crystal	case	theory	remark	result
a free-standing (011) film of 8 cation layers cut from polar orthorhombic (Pca21) HfO2	polar axis c, with 2 H2O taken up on each face per 37 Å² cell	r²SCAN+rVV10	not checked against measurements	deviation of the cation interplanar spacing d_7,8 from its bulk value (planes indexed from the surface with positive polarization charge) -8.2 %
vacuum-separated ZrO₂ (112) slab containing 8 cation planes and constructed from the tetragonal structure (space group P42/nmc)	indexing cell: 3.6 × 3.6 × 5.2 Å, surface substitution: 3 O by 2 N, substitutions per face: 1 per 37 Å² cell	r²SCAN+rVV10	not checked against measurements; it may have no barrier to the lower form; only metastable	Δd_7,8/d_bulk (cation layers counted from the higher-vacuum-level face) -16.5 %
vacuum-separated Hf₀.₅Zr₀.₅O₂ (112) slab containing 8 cation planes and constructed from the tetragonal structure (space group P42/nmc)	3.6 × 3.6 × 5.2 Å cell setting, Hf/Zr ordered in alternate layers, 3 excess O bound as peroxide per 37 Å² of each surface	r²SCAN+rVV10	not checked against measurements; it may have no barrier to the lower form; only metastable	Δd_7,8/d_bulk (cation layers counted from the higher-vacuum-level face) -3.1 %